Computed values

[PBEsol] β-silicon nitride(0001) surface, 4.4 Å slab: CBM depth below vacuum = 4.66 eV; vs experiment: Si3N4 (amorphous): electron affinity 2.1 eV
[MACE-MPA-0 (machine-learned potential)] InGaAlAs3 (space group #44): lowest q = 0 optical phonon frequency ν_opt (minus sign if imaginary) = 62.62 cm-1
[PET-OMAD-S+D3(BJ) (machine-learned potential)] Cd6SeS5 (space group #8): Voigt–Reuss–Hill shear modulus = 14.82 GPa, E_Hill = 41.25 GPa, ω_max(Γ) of the simulation cell = 301.7 cm-1, CdSe–CdS mixing energy (F-43m endmembers as reference) = 1.913 meV/atom, Poisson's ratio (Hill) = 0.391, longitudinal sound velocity vl (polycrystalline) = 4.013 km s⁻¹
[PBE+D3(BJ)] zinc-blende cadmium sulphide (space group #216), neutral interstitial H (H_i), 32-atom supercell, S-rich conditions (remark: doubtful: it includes the strain energy of another functional's geometry): defect formation enthalpy ΔHf = 1.96 eV
[PBE] Ti2GaSi (space group Pmc21), (010) surface, 5.1 Å film: work function Φ = 4.39 eV
[PET-OMat-S (machine-learned potential)] ScTlS2(11-20) surface (space group #194), 3.7 Å slab: specific surface energy = 0.31 J/m2
[r2SCAN] ZrTi3SO7 (space group #8) (remark: doubtful: it includes the strain energy of another functional's geometry): ZrTi3O8–ZrTi3S8 mixing energy (Cm endmembers as reference) = 119.2 meV/atom
[PBEsol] Ru3Sb(111) surface (space group #221), 9.0 Å slab: specific surface energy = 1.42 J/m2
[HSE06] Cu2AlGaS4 (space group #82): calculated bandgap = 2.43 eV
[HSEsol] Mg3ZnO4 (space group #166), H at the O position (HO) (next to 3 Mg and 3 Zn), 1 of 16 replaced: calculated widest band gap in the vicinity of the Fermi level = 4.945 eV, calculated energy of the lowest unoccupied state relative to the highest occupied state = 0.000 eV
[rSCAN] tetragonal yttrium dicarbide (space group #139), neutral Y vacancy (VY), 24-atom supercell, C-rich conditions (remark: doubtful: it includes the strain energy of another functional's geometry): defect formation enthalpy ΔHf = 3.68 eV
[SevenNet-l3i5 (machine-learned potential)] KLiNb2O6 (space group #5): formation energy from the elements = -2.42 eV/atom